Computed values

formula; case; method; remark; result
TiN(111)/HfO₂(001)/TiN(111) heterostructure with HfO₂ in the monoclinic phase; model's 49 Hf atoms bonded to seven O in the monoclinic HfO2(001) in a stack; PBEsol on r2SCAN geometries; "atoms' shifts narrowly missed their lab check; one small model of the interface; the shift's zero is unsure by a few tenths of an eV; the frozen core made Hf's shifts 21% too large in test molecules"; "mean Hf 4f binding energy shift in the initial-state approximation with respect to the average line position in monoclinic HfO₂(001) at 3 to 5.5 Å from the metal 0.00 eV; min ΔE_init(Hf 4f) relative to the mean binding energy 3–5.5 Å from the metal in monoclinic HfO₂(001) -0.27 eV; highest Hf 4f binding-energy shift in the initial-state approximation, referenced to the average 3–5.5 Å from the metal in monoclinic HfO₂(001) 0.28 eV"
amorphous HfO2 between Ru(0001) electrodes; model's 9 Hf atoms bonded to six O in the amorphous HfO2 in a stack; PBEsol on r2SCAN geometries; "atoms' shifts narrowly missed their lab check; one small model of the interface; the stack has a lower, rebuilt form; the shift's zero is unsure by a few tenths of an eV; the frozen core made Hf's shifts 21% too large in test molecules"; "Hf 4f ΔBE (initial state, mean) vs. the a-HfO₂ average at 3–5.5 Å from the metal -0.05 eV; minimum initial-state Hf 4f core-level shift relative to the mean line in amorphous HfO₂ 3 to 5.5 Å from the metal -0.42 eV; highest initial-state Hf 4f chemical shift referenced to the mean peak position in amorphous HfO₂ between 3 and 5.5 Å from the metal 0.21 eV"
non-crystalline Hf₀.₅Zr₀.₅O₂ layer over a non-crystalline SiO₂ underlayer; model's 11 Hf atoms bonded to six O in the amorphous Hf0.5Zr0.5O2 in a stack; PBEsol on HSE06 geometries; "atoms' shifts narrowly missed their lab check; one small model of the interface; the frozen core made Hf's shifts 21% too large in test molecules"; "mean initial-state Hf 4f binding energy shift relative to the average in the amorphous Hf₀.₅Zr₀.₅O₂ interior -0.16 eV; min. initial-state Hf 4f CLS (vs. a-Hf₀.₅Zr₀.₅O₂ interior average) -0.47 eV; maximum initial-state Hf 4f core-level shift relative to the mean line inside the amorphous Hf₀.₅Zr₀.₅O₂ 0.48 eV"
TaN(001)/a-HfO₂/TaN(001) stack with 4.8 extra O atoms per nm²; model's 2 Hf atoms bonded to six O and one N in the amorphous HfO2 in a stack; PBEsol on r2SCAN geometries; "atoms' shifts narrowly missed their lab check; one small model of the interface; the stack has a lower, rebuilt form; the shift's zero is unsure by a few tenths of an eV; the frozen core made Hf's shifts 21% too large in test molecules"; "Hf 4f ΔBE (initial state, mean) vs. the a-HfO₂ average at 3–5.5 Å from the metal -0.19 eV; minimum initial-state Hf 4f core-level shift relative to the mean line in amorphous HfO₂ 3 to 5.5 Å from the metal -0.41 eV; highest initial-state Hf 4f chemical shift referenced to the mean peak position in amorphous HfO₂ between 3 and 5.5 Å from the metal 0.03 eV"
monoclinic-phase HfO₂(001) capacitor with Ti₃AlC(001) electrodes; model's 12 Hf atoms bonded to six O in the monoclinic HfO2(001) in a stack; PBEsol on r2SCAN geometries; "atoms' shifts narrowly missed their lab check; one small model of the interface; the stack's own moments are left out; the shift's zero is unsure by a few tenths of an eV; the frozen core made Hf's shifts 21% too large in test molecules"; "mean Hf 4f binding energy shift in the initial-state approximation with respect to the average line position in monoclinic HfO₂(001) at 3 to 5.5 Å from the metal -0.18 eV; min ΔE_init(Hf 4f) relative to the mean binding energy 3–5.5 Å from the metal in monoclinic HfO₂(001) -0.35 eV; highest Hf 4f binding-energy shift in the initial-state approximation, referenced to the average 3–5.5 Å from the metal in monoclinic HfO₂(001) -0.07 eV"
W(110)/a-HfO₂/W(110) (+6.2 O/nm²); model's 20 Hf atoms bonded to six O in the amorphous HfO2 in a stack; PBEsol on r2SCAN geometries; "atoms' shifts narrowly missed their lab check; one small model of the interface; the stack has a lower, rebuilt form; the shift's zero is unsure by a few tenths of an eV; the frozen core made Hf's shifts 21% too large in test molecules"; "Hf 4f ΔBE (initial state, mean) vs. the a-HfO₂ average at 3–5.5 Å from the metal 0.08 eV; minimum initial-state Hf 4f core-level shift relative to the mean line in amorphous HfO₂ 3 to 5.5 Å from the metal -0.46 eV; highest initial-state Hf 4f chemical shift referenced to the mean peak position in amorphous HfO₂ between 3 and 5.5 Å from the metal 0.79 eV"